Relaxed structures from a DFT study of these cases:
- an N dangling bond (backed by three Ga) with added F near the interface of HfO2 on GaN(0001)
- an N dangling bond (backed by three Ga) near the interface of HfO2 on GaN(0001)

They can include metastable forms and reference structures, such as a clean host or a free molecule. Learned potentials proposed many of the starting structures, and made any amorphous part.

A periodic cell (FGa75H3Hf36N75O73, charge -1, net moment 1 μB), relaxed in r2SCAN:
263
Lattice="11.4785 0 0 -0.4415 11.47 0 0.3635 -0.1144 23.3649" pbc="T T T"
N 8.966 2.758 0.048
N 6.731 0.503 0.066
N 0.613 1.85 0.141
N 5.844 3.538 0.066
N 2.595 4.139 0.083
N 10.273 7.95 0.081
N 0.997 10.363 0.094
N 11.107 4.879 0.168
N 7.023 8.762 0.215
N 4.888 6.557 0.262
N 1.876 7.126 0.263
N 4.156 9.48 0.255
N 9.36 11.064 0.259
N 3.695 1.125 0.387
Ga 8.499 0.988 0.739
Ga 4.433 4.712 0.705
N 8.048 5.77 0.68
Ga 0.563 8.521 0.71
Ga 8.856 9.183 0.69
Ga 5.439 1.775 0.831
Ga 10.719 3.117 0.793
Ga 7.587 3.91 0.837
Ga 9.906 6.19 0.84
Ga 2.805 10.738 0.774
Ga 0.13 0.122 0.902
Ga 2.296 2.361 0.94
Ga 1.312 5.374 0.92
Ga 5.853 10.188 0.866
Ga 6.648 7.009 1
Ga 3.56 7.761 0.993
N 8.48 0.866 2.72
N 4.46 4.672 2.733
N 0.516 8.5 2.719
N 8.898 9.242 2.705
N 0.079 0.074 2.814
N 5.394 1.644 2.782
N 10.677 3.115 2.79
N 7.582 3.888 2.817
N 9.813 6.199 2.826
N 5.834 10.079 2.817
N 2.73 10.777 2.765
N 2.285 2.373 2.856
N 1.384 5.416 2.856
N 6.67 6.977 2.917
N 3.579 7.739 2.904
Ga 6.725 0.383 3.422
Ga 3.629 1.082 3.41
Ga 8.915 2.621 3.43
Ga 5.8 3.426 3.417
Ga 8.033 5.683 3.44
Ga 1.794 7.219 3.447
Ga 10.229 7.999 3.392
Ga 7.149 8.779 3.436
Ga 4.062 9.536 3.436
Ga 0.973 10.255 3.409
Ga 9.326 11.019 3.377
Ga 0.505 1.861 3.455
Ga 2.729 4.163 3.452
Ga 11.096 4.892 3.455
Ga 4.896 6.432 3.456
N 9.325 11.005 5.345
N 6.701 0.324 5.37
N 3.603 1.068 5.365
N 0.494 1.837 5.398
N 8.896 2.596 5.393
N 5.797 3.383 5.37
N 2.707 4.139 5.399
N 11.085 4.889 5.411
N 8.006 5.664 5.403
N 4.906 6.425 5.403
N 1.8 7.193 5.404
N 10.205 7.966 5.363
N 7.133 8.735 5.393
N 4.044 9.492 5.385
N 0.94 10.242 5.368
Ga 11.526 0.044 6
Ga 8.462 0.805 6.022
Ga 5.371 1.589 5.992
Ga 2.27 2.339 5.997
Ga 10.653 3.109 6.049
Ga 7.566 3.873 6.017
Ga 4.475 4.643 6.019
Ga 1.37 5.401 6.038
Ga 9.769 6.183 6.025
Ga 6.675 6.946 6.023
Ga 3.579 7.706 6.011
Ga 0.475 8.466 6.029
Ga 8.893 9.232 6.036
Ga 5.805 10.007 6.013
Ga 2.707 10.751 6.001
N 5.368 1.553 7.932
N 2.258 2.314 7.939
N 2.689 10.717 7.945
N 11.513 0.032 7.953
N 8.45 0.765 7.974
N 10.645 3.09 8.01
N 7.555 3.84 7.975
N 4.469 4.617 7.95
N 1.356 5.372 7.999
N 9.749 6.156 7.984
N 6.655 6.925 7.989
N 3.567 7.676 7.964
N 0.449 8.436 7.982
N 8.882 9.208 7.997
N 5.785 9.974 7.958
Ga 3.599 1.038 8.537
Ga 6.674 0.272 8.606
Ga 0.505 1.797 8.607
Ga 8.872 2.543 8.6
Ga 5.769 3.333 8.59
Ga 2.717 4.091 8.577
Ga 11.053 4.888 8.649
Ga 7.981 5.636 8.598
Ga 4.876 6.39 8.611
Ga 1.797 7.175 8.591
Ga 7.108 8.721 8.634
Ga 4.027 9.455 8.598
Ga 0.912 10.227 8.579
Ga 10.169 7.919 8.68
Ga 9.335 10.977 8.665
N 3.615 1.01 10.447
N 6.67 0.244 10.55
N 5.745 3.308 10.526
N 2.738 4.055 10.506
N 7.936 5.601 10.547
N 1.769 7.156 10.536
N 0.895 10.211 10.512
N 0.518 1.784 10.569
N 8.861 2.495 10.562
N 11.016 4.875 10.641
N 4.836 6.361 10.569
N 7.089 8.722 10.58
N 4.011 9.435 10.551
N 9.347 10.957 10.63
N 10.143 7.878 10.657
Ga 2.335 2.273 11.101
Ga 10.636 3.047 11.11
Ga 7.512 3.783 11.063
Ga 1.388 5.311 11.084
Ga 6.62 6.929 11.083
Ga 0.446 8.448 11.137
Ga 2.675 10.729 11.077
Ga 8.409 0.692 11.211
Ga 5.348 1.523 11.175
Ga 3.53 7.665 11.161
Ga 11.554 -0.001 11.284
Ga 4.453 4.567 11.289
Ga 5.743 9.978 11.276
Ga 9.63 6.115 11.363
Ga 8.844 9.184 11.366
O 1.792 5.271 12.838
O 2.485 2.123 12.944
O 7.53 3.613 12.918
O 6.425 6.932 12.915
H 8.825 9.236 12.917
O 2.547 10.89 12.878
O 5.305 1.327 12.97
O 10.581 2.778 12.961
O 0.648 8.535 13.004
O 0.336 0.051 13.144
O 8.281 0.589 13.134
O 4.787 4.401 13.139
O 3.424 7.756 13.056
O 5.645 9.963 13.137
O 9.064 6.066 13.176
Hf 1.611 6.922 13.85
Hf 0.766 1.953 13.969
Hf 8.817 2.408 13.979
Hf 6.796 5.241 14.01
Hf 3.874 0.794 14.148
Hf 5.142 8.081 14.157
Hf 1.214 10.115 14.322
O 0.032 5.889 14.722
Hf 6.891 11.001 14.694
O 5.116 6.195 14.825
O 6.862 8.896 14.911
Hf 4.001 4.432 15.009
O 8.814 4.079 15.116
Hf 9.579 6.058 15.108
O 1.84 0.764 15.183
O 1.708 3.343 15.163
O 3.038 10.407 15.18
O 10.421 1.799 15.37
O 2.562 5.861 15.391
O 5.552 0.312 15.514
O 1.472 8.194 15.504
O 7.746 1.602 15.586
O 4.069 2.395 15.638
O 6.008 4.04 15.608
O 7.595 6.341 15.684
O 11.292 10.049 15.745
O 8.547 10.545 15.855
O 4.268 8.354 16.078
Hf 0.827 4.763 16.314
O 9.735 7.781 16.314
Hf 10.67 0.062 16.583
Hf 7.796 8.607 16.618
Hf 5.981 2.104 16.72
Hf 4.164 10.343 16.835
O 10.193 5.004 16.851
Hf 9.359 3.039 17.024
Hf 2.957 7.129 16.963
O 6.242 10.095 17.015
Hf 2.377 2.081 17.084
O 4.526 5.521 17.138
Hf 0.052 8.532 17.177
Hf 6.564 5.383 17.324
O 0.187 3.176 17.377
O 7.471 3.432 17.532
O 2.449 4.228 17.463
O 0.797 6.468 17.462
O 0.833 0.819 17.601
O 3.549 0.431 17.709
O 6.631 7.402 17.87
O 2.023 8.833 17.892
O 9.748 1.276 18.005
O 10.512 10.1 18.119
O 4.418 2.784 18.214
O 6.108 0.833 18.308
O 8.108 9.351 18.614
O 8.506 5.947 18.74
Hf 10.464 5.759 18.762
O 4.43 9.608 18.763
Hf 3.792 4.692 18.96
O 3.281 6.735 18.961
Hf 11.483 2.022 19.089
O 10.792 7.71 19.083
Hf 6.325 10.461 19.059
O 10.008 3.63 19.208
O 5.922 4.817 19.174
O 2.101 2.312 19.302
Hf 4.202 1.176 19.604
Hf 7.598 7.506 19.713
Hf 2.885 8.722 19.726
Hf 9.606 10.217 19.888
O 2.323 10.547 20.296
O 8.309 -0.099 20.361
O 11.275 0.404 20.355
O 1.987 4.788 20.504
O 6.363 8.996 20.51
O 5.574 -0.063 20.616
O 5.44 2.427 20.768
O 10.473 5.663 20.83
O 7.953 2.838 20.875
O 1.443 7.549 20.902
O 9.037 8.404 20.863
O 11.505 2.831 21.105
Hf 6.282 4.316 21.101
O 4.335 4.894 21.112
O 6.561 6.534 21.124
O 11.191 9.649 21.155
Hf 9.725 3.748 21.31
Hf 10.921 7.644 21.277
O 3.957 7.849 21.258
Hf 7.005 1.103 21.366
O 2.867 1.356 21.388
Hf 0.985 11.208 21.497
Hf 1.914 3.105 21.59
Hf 2.834 6.255 21.681
F 8.199 5.022 21.845
Hf 5.746 8.105 22.145
H 9.773 10.993 22.607
H 3.958 1.082 22.734

A periodic cell (FGa75H3Hf36N75O73, charge -2), relaxed in r2SCAN:
263
Lattice="11.4785 0 0 -0.4415 11.47 0 0.3635 -0.1144 23.3649" pbc="T T T"
N 6.739 0.213 0.138
N 8.923 2.543 0.063
N 2.657 3.953 0.122
N 11.145 4.656 0.15
N 6.431 5.09 0.144
N 10.224 7.865 0.086
N 0.941 10.228 0.146
N 0.55 1.574 0.162
N 6.968 8.544 0.245
N 1.714 7.047 0.268
N 4.111 9.386 0.296
N 3.572 0.89 0.393
N 9.313 10.857 0.356
Ga 4.549 4.572 0.59
Ga 7.386 3.579 0.689
Ga 0.482 8.445 0.743
Ga 8.779 9.009 0.741
Ga 8.457 0.77 0.769
Ga 10.698 2.886 0.766
Ga 1.368 5.215 0.85
Ga 10.093 6.088 0.778
Ga 6.486 6.775 0.842
Ga 2.71 10.562 0.814
Ga 5.353 1.336 0.885
Ga 2.24 2.191 0.883
Ga 5.84 9.996 0.924
Ga 3.425 7.683 0.96
Ga -0.371 11.372 0.987
N 7.546 3.717 2.716
N 4.451 4.521 2.659
N 9.751 6.046 2.707
N 8.854 9.085 2.745
N 8.451 0.703 2.766
N 5.345 1.454 2.827
N 2.247 2.22 2.832
N 10.653 2.96 2.77
N 1.358 5.275 2.808
N 6.63 6.813 2.787
N 0.469 8.359 2.754
N 2.687 10.617 2.812
N 3.552 7.585 2.872
N 5.802 9.909 2.865
N 11.078 11.386 2.894
Ga 7.972 5.51 3.33
Ga 6.703 0.218 3.448
Ga 3.574 0.933 3.424
Ga 8.882 2.48 3.386
Ga 5.774 3.267 3.359
Ga 2.713 4.016 3.383
Ga 11.066 4.744 3.391
Ga 4.874 6.273 3.405
Ga 1.765 7.07 3.423
Ga 10.183 7.84 3.387
Ga 7.107 8.591 3.414
Ga 4.029 9.381 3.445
Ga 9.286 10.866 3.415
Ga 0.48 1.72 3.455
Ga 0.937 10.106 3.455
N 5.786 3.265 5.333
N 7.996 5.548 5.321
N 6.69 0.197 5.392
N 3.58 0.952 5.378
N 0.48 1.729 5.405
N 8.887 2.485 5.368
N 2.699 4.028 5.357
N 11.072 4.782 5.363
N 4.897 6.311 5.364
N 1.792 7.079 5.387
N 10.191 7.837 5.36
N 7.117 8.599 5.379
N 4.027 9.369 5.398
N 0.925 10.123 5.409
N 9.308 10.883 5.378
Ga 8.451 0.703 6.019
Ga 5.358 1.474 5.97
Ga 2.258 2.238 5.981
Ga 10.639 3.009 6.028
Ga 7.559 3.767 5.967
Ga 4.467 4.531 5.983
Ga 1.36 5.291 5.999
Ga 9.751 6.057 5.998
Ga 6.67 6.818 5.992
Ga 3.569 7.585 6.002
Ga 0.467 8.342 6.03
Ga 8.874 9.109 6.029
Ga 5.798 9.879 6.01
Ga 2.699 10.639 6.011
Ga 11.07 11.408 6.008
N 5.375 1.467 7.912
N 2.265 2.244 7.927
N 7.575 3.773 7.93
N 4.481 4.543 7.928
N 11.517 -0.039 7.962
N 8.456 0.697 7.974
N 10.656 3.025 8.004
N 1.366 5.303 7.973
N 9.76 6.071 7.97
N 6.67 6.841 7.962
N 3.568 7.596 7.965
N 0.467 8.353 7.99
N 8.883 9.13 7.99
N 5.794 9.886 7.96
N 2.701 10.647 7.954
Ga 3.607 0.975 8.532
Ga 5.801 3.249 8.532
Ga 2.72 4.023 8.544
Ga 6.683 0.192 8.598
Ga 0.517 1.731 8.598
Ga 8.878 2.48 8.587
Ga 11.082 4.823 8.646
Ga 7.991 5.561 8.591
Ga 4.898 6.327 8.592
Ga 1.807 7.092 8.611
Ga 7.115 8.635 8.636
Ga 4.033 9.383 8.599
Ga 0.923 10.159 8.571
Ga 10.177 7.847 8.658
Ga 9.336 10.905 8.66
N 3.635 0.986 10.447
N 6.696 0.191 10.544
N 5.814 3.24 10.455
N 2.765 4.018 10.475
N 7.974 5.564 10.542
N 4.025 9.402 10.549
N 0.923 10.185 10.501
N 0.552 1.754 10.564
N 8.884 2.463 10.553
N 4.876 6.341 10.553
N 1.792 7.103 10.59
N 10.17 7.853 10.619
N 7.109 8.669 10.584
N 9.362 10.922 10.625
N 11.099 4.845 10.662
Ga 2.365 2.245 11.118
Ga 10.659 3.014 11.084
Ga 7.544 3.757 11.078
Ga 4.527 4.516 11.125
Ga 1.475 5.26 11.148
Ga 6.662 6.884 11.137
Ga 0.456 8.435 11.12
Ga 2.7 10.702 11.088
Ga 8.43 0.662 11.22
Ga 5.382 1.48 11.158
Ga 3.566 7.642 11.194
Ga 11.57 -0.029 11.265
Ga 9.687 6.097 11.338
Ga 5.763 9.931 11.285
Ga 8.866 9.143 11.36
O 10.586 2.816 12.93
O 7.556 3.669 12.939
O 4.871 4.262 12.933
O 2.135 5.281 12.921
H 8.854 9.216 12.907
O 2.511 11.026 12.863
O 5.336 1.312 12.954
O 2.517 2.358 12.988
O 6.447 6.94 12.969
O 0.618 8.639 12.978
O 0.333 0.108 13.118
O 8.297 0.631 13.139
O 9.214 6.198 13.116
O 3.41 7.883 13.063
O 5.626 9.938 13.136
Hf 1.558 7.058 13.859
Hf 0.711 1.973 13.98
Hf 8.839 2.472 13.989
Hf 6.547 5.155 14.079
Hf 3.898 0.871 14.175
Hf 5.171 8.087 14.179
Hf 1.232 10.213 14.329
Hf 3.453 4.399 14.36
O -0.005 5.986 14.636
O 4.784 6.079 14.601
Hf 6.886 11.116 14.731
O 6.863 9.025 14.973
O 1.57 3.478 15.113
O 8.952 4.127 15.121
Hf 9.487 6.178 15.062
O 1.848 0.846 15.157
O 3.06 10.508 15.182
O 10.482 1.866 15.362
O 2.473 5.957 15.376
O 1.489 8.316 15.421
O 5.54 0.46 15.531
O 3.979 2.588 15.459
O 7.755 1.709 15.569
O 7.492 6.364 15.586
O 6.053 4.132 15.724
O 11.327 10.185 15.778
O 8.577 10.748 15.886
O 4.325 8.443 16.071
Hf 0.775 4.951 16.305
O 9.723 7.924 16.297
Hf 10.768 0.217 16.683
Hf 5.981 2.289 16.689
Hf 7.857 8.873 16.675
O 10.152 5.211 16.875
Hf 4.176 10.453 16.873
Hf 9.413 3.198 17.029
Hf 3.019 7.177 16.951
Hf 2.474 2.309 17.073
O 6.237 10.27 17.071
O 4.673 5.881 17.243
Hf 0.065 8.66 17.194
O 0.159 3.391 17.395
O 2.477 4.464 17.387
Hf 6.653 5.527 17.417
O 0.785 6.65 17.415
O 0.925 1.069 17.624
O 7.552 3.562 17.598
O 3.61 0.656 17.678
O 2.104 9.004 17.778
O 6.787 7.59 17.865
O 9.834 1.463 18.059
O 4.483 2.989 18.073
O 10.568 10.247 18.175
O 6.147 1.017 18.322
O 8.134 9.631 18.659
Hf 10.486 5.889 18.815
O 8.549 6.106 18.775
O 4.418 9.899 18.84
Hf 3.882 4.869 18.865
O 3.125 6.838 18.973
O 10.893 7.853 19.113
Hf 11.585 2.282 19.157
Hf 6.356 10.7 19.17
O 2.219 2.723 19.283
O 5.932 5.092 19.282
O 10.149 3.843 19.368
Hf 4.355 1.376 19.597
Hf 7.672 7.711 19.742
Hf 2.817 8.942 19.685
Hf 9.598 10.525 19.95
O 11.401 0.614 20.314
O 8.35 0.185 20.443
O 2.239 10.684 20.375
O 5.632 2.663 20.54
O 6.378 9.111 20.521
O 5.651 0.198 20.727
O 1.672 5.206 20.762
O 9.079 8.659 20.843
O 10.417 5.93 20.9
O 4.062 4.72 21.014
O 1.483 7.929 21.013
O 4.024 8.024 21.028
O 0.216 2.981 21.18
O 8.021 3.475 21.163
O 6.803 6.614 21.198
O 2.975 1.53 21.319
Hf 6.25 4.547 21.298
Hf 10.963 7.902 21.267
O 11.082 9.941 21.323
Hf 2.183 3.417 21.471
Hf 9.981 4.03 21.526
Hf 1.419 -0.01 21.618
Hf 6.999 1.477 21.552
Hf 2.873 6.505 21.675
Hf 5.676 8.137 22.124
H 3.951 0.887 22.739
H 9.801 10.726 22.711
F 9.108 5.362 22.961
N 6.126 2.677 23.169
N 4.791 6.441 23.208

A periodic cell (FGa75H3Hf36N75O73, charge -1, net moment 1 μB), relaxed in r2SCAN:
263
Lattice="11.4785 0 0 -0.4415 11.47 0 0.3635 -0.1144 23.3649" pbc="T T T"
N 5.676 3.148 0.043
N 7.011 5.257 0.001
N 6.68 0.342 0.114
N 8.892 2.528 0.073
N 2.54 3.927 0.113
N 11.033 4.665 0.13
N 4.666 6.403 0.096
N 10.243 7.89 0.09
N 0.946 10.224 0.137
N 0.51 1.55 0.15
N 1.755 7.004 0.182
N 6.958 8.59 0.25
N 4.109 9.336 0.282
N 9.28 10.87 0.341
N 3.579 0.905 0.388
Ga 4.356 4.503 0.663
Ga 9.994 6.109 0.745
Ga 0.516 8.427 0.729
Ga 8.775 9.025 0.739
Ga 8.435 0.781 0.796
Ga 10.668 2.873 0.76
Ga 7.459 3.625 0.781
Ga 1.277 5.212 0.824
Ga 2.726 10.554 0.805
Ga 5.316 1.482 0.895
Ga 2.183 2.156 0.886
Ga 6.471 6.799 0.896
Ga 3.46 7.607 0.945
Ga 5.807 10.05 0.901
Ga -0.394 11.352 0.983
N 4.413 4.523 2.692
N 9.713 6.055 2.686
N 0.464 8.353 2.732
N 8.839 9.092 2.738
N 8.427 0.708 2.773
N 5.325 1.474 2.833
N 2.221 2.217 2.828
N 10.631 2.96 2.762
N 7.529 3.736 2.764
N 1.322 5.279 2.781
N 6.607 6.815 2.819
N 5.782 9.929 2.842
N 2.675 10.622 2.797
N 3.523 7.587 2.864
N 11.058 11.38 2.886
Ga 3.554 0.936 3.425
Ga 8.868 2.482 3.41
Ga 5.748 3.277 3.39
Ga 2.667 4.015 3.397
Ga 11.033 4.75 3.382
Ga 7.956 5.531 3.369
Ga 4.842 6.284 3.421
Ga 1.746 7.067 3.426
Ga 10.17 7.846 3.373
Ga 7.087 8.608 3.412
Ga 4.011 9.383 3.436
Ga 0.926 10.104 3.446
Ga 9.268 10.868 3.423
Ga 6.675 0.229 3.455
Ga 0.455 1.716 3.458
N 7.981 5.556 5.342
N 10.178 7.839 5.347
N 6.672 0.203 5.394
N 3.563 0.955 5.376
N 0.461 1.73 5.403
N 8.871 2.488 5.378
N 5.768 3.272 5.35
N 2.673 4.03 5.361
N 11.051 4.786 5.354
N 4.877 6.316 5.373
N 1.774 7.077 5.385
N 7.099 8.607 5.375
N 4.013 9.371 5.388
N 0.911 10.123 5.399
N 9.292 10.887 5.379
Ga 8.434 0.703 6.027
Ga 5.339 1.478 5.979
Ga 2.239 2.238 5.987
Ga 10.625 3.013 6.034
Ga 7.544 3.772 5.983
Ga 4.444 4.536 5.993
Ga 1.337 5.294 6.007
Ga 9.739 6.064 6.006
Ga 6.651 6.827 6.001
Ga 3.55 7.59 6.007
Ga 0.451 8.344 6.03
Ga 8.86 9.11 6.028
Ga 5.78 9.884 6.012
Ga 2.684 10.64 6.01
Ga 11.057 11.407 6.01
N 5.363 1.469 7.917
N 2.252 2.245 7.93
N 7.564 3.775 7.939
N 4.465 4.545 7.934
N 11.507 -0.039 7.962
N 8.446 0.698 7.977
N 10.646 3.028 8.007
N 1.352 5.305 7.977
N 9.75 6.073 7.974
N 6.657 6.845 7.967
N 3.554 7.598 7.968
N 0.454 8.354 7.989
N 8.873 9.129 7.988
N 5.781 9.888 7.96
N 2.689 10.648 7.952
Ga 3.595 0.975 8.534
Ga 5.788 3.251 8.537
Ga 6.672 0.193 8.6
Ga 0.505 1.73 8.602
Ga 8.868 2.481 8.592
Ga 2.706 4.024 8.551
Ga 7.98 5.564 8.595
Ga 4.884 6.329 8.596
Ga 1.794 7.093 8.616
Ga 7.104 8.638 8.637
Ga 4.022 9.384 8.601
Ga 0.912 10.158 8.574
Ga 11.071 4.825 8.656
Ga 10.166 7.849 8.664
Ga 9.327 10.905 8.66
N 3.63 0.985 10.45
N 6.69 0.192 10.545
N 5.806 3.241 10.46
N 2.757 4.018 10.483
N 7.967 5.565 10.546
N 0.915 10.181 10.505
N 0.546 1.752 10.569
N 8.88 2.465 10.556
N 4.867 6.342 10.557
N 1.784 7.101 10.597
N 10.162 7.853 10.626
N 7.102 8.67 10.585
N 4.019 9.402 10.551
N 9.356 10.921 10.625
N 11.093 4.846 10.671
Ga 2.36 2.243 11.117
Ga 10.654 3.015 11.089
Ga 7.537 3.757 11.079
Ga 4.52 4.517 11.131
Ga 6.655 6.885 11.133
Ga 0.448 8.432 11.128
Ga 2.692 10.7 11.085
Ga 8.426 0.663 11.215
Ga 5.377 1.48 11.158
Ga 1.47 5.259 11.16
Ga 3.558 7.642 11.194
Ga 11.563 -0.031 11.267
Ga 9.678 6.096 11.344
Ga 5.757 9.933 11.282
Ga 8.858 9.144 11.362
O 10.592 2.816 12.937
O 7.558 3.667 12.941
O 4.879 4.267 12.94
O 2.146 5.278 12.936
H 8.844 9.219 12.911
O 2.513 11.017 12.864
O 5.345 1.307 12.956
O 2.526 2.347 12.99
O 6.446 6.938 12.969
O 0.621 8.628 12.99
O 0.335 0.104 13.123
O 8.304 0.632 13.136
O 9.204 6.184 13.126
O 3.411 7.881 13.069
O 5.635 9.941 13.136
Hf 1.565 7.051 13.87
Hf 0.722 1.969 13.974
Hf 8.843 2.475 13.99
Hf 6.564 5.158 14.078
Hf 3.904 0.859 14.167
Hf 5.172 8.08 14.172
Hf 1.234 10.207 14.326
Hf 3.475 4.397 14.373
O 0.002 5.979 14.646
O 4.794 6.081 14.615
Hf 6.89 11.111 14.703
O 6.862 9.018 14.972
O 1.586 3.464 15.122
O 8.939 4.122 15.133
Hf 9.489 6.169 15.067
O 1.856 0.838 15.157
O 3.067 10.493 15.178
O 10.486 1.875 15.367
O 2.482 5.947 15.395
O 1.498 8.308 15.44
O 5.55 0.437 15.528
O 3.997 2.569 15.469
O 7.75 1.699 15.564
O 7.494 6.353 15.603
O 6.04 4.127 15.72
O -0.15 10.18 15.778
O 8.578 10.734 15.881
O 4.335 8.432 16.08
Hf 0.79 4.934 16.302
O 9.73 7.92 16.299
Hf 10.757 0.22 16.657
Hf 5.984 2.282 16.675
Hf 7.863 8.862 16.66
O 10.161 5.202 16.871
Hf 4.189 10.44 16.856
Hf 9.41 3.203 17.047
Hf 3.028 7.183 16.956
Hf 2.491 2.28 17.067
O 6.247 10.256 17.083
Hf 0.07 8.667 17.194
O 4.642 5.849 17.265
O 0.166 3.396 17.417
O 2.48 4.423 17.406
Hf 6.605 5.497 17.419
O 0.799 6.64 17.439
O 0.925 1.059 17.608
O 7.544 3.561 17.596
O 3.648 0.638 17.665
O 2.11 9.007 17.805
O 6.812 7.553 17.865
O 9.843 1.452 18.059
O 4.517 2.99 18.103
O 10.578 10.266 18.172
O 6.177 1.029 18.336
O 8.14 9.612 18.671
Hf 10.568 5.905 18.786
O 4.448 9.896 18.844
Hf 3.825 4.857 18.916
O 8.614 6.091 18.904
O 3.207 6.893 18.99
Hf 11.595 2.256 19.142
O 10.834 7.886 19.084
Hf 6.37 10.701 19.155
O 2.286 2.585 19.266
O 5.925 5.057 19.305
O 10.134 3.808 19.359
Hf 4.389 1.383 19.576
Hf 7.686 7.699 19.719
Hf 2.872 8.951 19.686
Hf 9.63 10.502 19.937
O 11.379 0.621 20.348
O 8.364 0.208 20.445
O 1.912 5.065 20.359
O 2.255 10.664 20.399
O 6.387 9.135 20.556
O 5.697 0.195 20.718
O 5.637 2.642 20.651
O 10.812 5.856 20.803
O 1.451 7.871 20.919
O 9.074 8.638 20.87
O 4.134 4.744 21.121
O 4.006 7.972 21.126
O 0.287 3.019 21.161
O 8.038 3.421 21.172
O 6.761 6.633 21.172
O 3.002 1.5 21.343
Hf 6.29 4.556 21.309
Hf 10.932 7.875 21.266
O 11.118 9.91 21.28
Hf 2.256 3.355 21.413
Hf 7.081 1.438 21.524
Hf 10.028 4.054 21.461
Hf 2.781 6.473 21.534
Hf 1.417 -0.036 21.626
Hf 5.735 8.139 22.113
F 9.233 5.695 22.519
H 3.94 0.893 22.732
H 9.75 10.764 22.695
